DFT results

Task: estimate the r2SCAN meta-GGA result for V₄WRu (Cmmm, no. 65).
Answer: absorption cross section per unit volume of a small sphere in water from 400 to 700 nm 8.9 μm²/μm³ and absorption cross section per unit volume of a small sphere in water from 700 to 1350 nm 3.5 μm²/μm³

Q: What does r2SCAN+rVV10 give for La₁₀Al₅Br₄ (I4/mcm, no. 140)?
A: The absorption cross section per unit volume of a small sphere in water from 400 to 700 nm is 23 μm²/μm³ and the absorption cross section per unit volume of a small sphere in water from 700 to 1350 nm is 6.1 μm²/μm³.

Q: What does r2SCAN meta-GGA give for beta-molybdenum digermanide?
A: The absorption cross section per unit volume of a small sphere in water from 400 to 700 nm is 4.3 μm²/μm³ and the absorption cross section per unit volume of a small sphere in water from 700 to 1350 nm is 0.82 μm²/μm³.

Q: What does r2SCAN meta-GGA give for LaZnGeO (P4/nmm, no. 129)?
A: The absorption cross section per unit volume of a small sphere in water from 400 to 700 nm is 4.6 μm²/μm³ and the absorption cross section per unit volume of a small sphere in water from 700 to 1350 nm is 15 μm²/μm³.

Task: estimate the r2SCAN meta-GGA result for LaMg₂Cu₂Ge₂ (R-3m, no. 166).
Answer: absorption cross section per unit volume of a small sphere in water from 400 to 700 nm 11 μm²/μm³ and absorption cross section per unit volume of a small sphere in water from 700 to 1350 nm 4.5 μm²/μm³

Task: estimate the r2SCAN meta-GGA result for Cu₃SbS₄ (P-43m, no. 215).
Answer: absorption cross section per unit volume of a small sphere in water from 400 to 700 nm 9.5 μm²/μm³ and absorption cross section per unit volume of a small sphere in water from 700 to 1350 nm 8.1 μm²/μm³

Task: estimate the r2SCAN meta-GGA result for Sr₂IrZn₃ (Fmmm, no. 69).
Answer: absorption cross section per unit volume of a small sphere in water from 400 to 700 nm 23 μm²/μm³ and absorption cross section per unit volume of a small sphere in water from 700 to 1350 nm 8.2 μm²/μm³

Task: estimate the r2SCAN meta-GGA result for BaPd₅Au₇ (Imm2, no. 44).
Answer: absorption cross section per unit volume of a small sphere in water from 400 to 700 nm 21 μm²/μm³ and absorption cross section per unit volume of a small sphere in water from 700 to 1350 nm 6.2 μm²/μm³

Q: What does r2SCAN meta-GGA give for Ni₂Rh (Immm, no. 71)?
A: The absorption cross section per unit volume of a small sphere in water from 400 to 700 nm is 10 μm²/μm³ and the absorption cross section per unit volume of a small sphere in water from 700 to 1350 nm is 2.8 μm²/μm³.

Task: estimate the r2SCAN meta-GGA result for YMg₄Pd₅ (P4/mmm, no. 123).
Answer: absorption cross section per unit volume of a small sphere in water from 400 to 700 nm 31 μm²/μm³ and absorption cross section per unit volume of a small sphere in water from 700 to 1350 nm 3.8 μm²/μm³

Q: What does r2SCAN meta-GGA give for CeCo₄B₄ (P4₂/nmc, no. 137)?
A: The absorption cross section per unit volume of a small sphere in water from 400 to 700 nm is 13 μm²/μm³ and the absorption cross section per unit volume of a small sphere in water from 700 to 1350 nm is 3.3 μm²/μm³.

Task: estimate the r2SCAN meta-GGA result for LaZnGa (P63/mmc).
Answer: absorption cross section per unit volume of a small sphere in water from 400 to 700 nm 19 μm²/μm³ and absorption cross section per unit volume of a small sphere in water from 700 to 1350 nm 6.4 μm²/μm³

Q: What does r2SCAN meta-GGA give for Y2Rh3Ir2B4 (Fmmm)?
A: The absorption cross section per unit volume of a small sphere in water from 400 to 700 nm is 15 μm²/μm³ and the absorption cross section per unit volume of a small sphere in water from 700 to 1350 nm is 4.1 μm²/μm³.

Task: estimate the r2SCAN meta-GGA result for HfCo₄Sn (F-43m, no. 216).
Answer: absorption cross section per unit volume of a small sphere in water from 400 to 700 nm 11 μm²/μm³ and absorption cross section per unit volume of a small sphere in water from 700 to 1350 nm 3.1 μm²/μm³

Task: estimate the r2SCAN meta-GGA result for Mg2Pt5Au (Pbam).
Answer: absorption cross section per unit volume of a small sphere in water from 400 to 700 nm 14 μm²/μm³ and absorption cross section per unit volume of a small sphere in water from 700 to 1350 nm 4.7 μm²/μm³

Q: What does r2SCAN+U give for AgCu₃Mn₄O₁₂ (Im-3, no. 204)?
A: The absorption cross section per unit volume of a small sphere in water from 400 to 700 nm is 9.4 μm²/μm³ and the absorption cross section per unit volume of a small sphere in water from 700 to 1350 nm is 3.9 μm²/μm³.